First-principles data

## SnSi4Ge (Cm, #8)
PET-OMat-S (machine-learned potential) results
cell volume per atom: 23 A^3/atom

## Zr3Ti3CuSe2 (P-62m, #189)
PBEsol results
cell volume per atom: 17 A^3/atom

## Ca2Au2PSb (P3m1), at 2 GPa
HSEsol+SOC results
cell volume per atom: 22 A^3/atom

## AgCuF6 (R-3, #148), +1.2% isotropic strain within the (11-20) plane
SevenNet-0 (machine-learned potential) results
cell volume per atom: 15 A^3/atom

## Ag2TeI6 (R-3, #148)
optB88-vdW results
cell volume per atom: 37 A^3/atom

## tau-MnAl (P4/mmm), -0.5% uniaxial strain along [100]
PBEsol results
cell volume per atom: 13 A^3/atom

## Zr3Au2Cd (P4/mmm)
PBEsol results
cell volume per atom: 19 A^3/atom

## LaLiO2 (R-3m, #166)
MACE-MPA-0 (machine-learned potential) results
cell volume per atom: 18 A^3/atom

## Y2BC3 (Imm2, #44)
MACE-MPA-0 (machine-learned potential) results
cell volume per atom: 10 A^3/atom

## PbHg4S5 (Imm2, #44)
MACE-MPA-0 (machine-learned potential) results
cell volume per atom: 29 A^3/atom

## K2GaCl5 (I4mm, #107)
r²SCAN+D3(BJ)-ATM results
cell volume per atom: 29 A^3/atom

## LaZn3Ge (I4mm, #107)
BEEF-vdW results
cell volume per atom: 20 A^3/atom

## BaInGeH (P3m1, #156)
r²SCAN results
cell volume per atom: 24 A^3/atom

## Rb2NbF4 (I4/mmm, #139)
HSE06 results
remark: doubtful: it relaxed to a cell whose proportions differ from the given one's by over 8%
cell volume per atom: 20 A^3/atom

## PbCl4 (C2/c, #15), P = 3 GPa
PET-MAD-S 1.6+D3(BJ) (machine-learned potential) results
cell volume per atom: 25 A^3/atom

## AlTe (C2/m, #12)
rVV10 results
cell volume per atom: 32 A^3/atom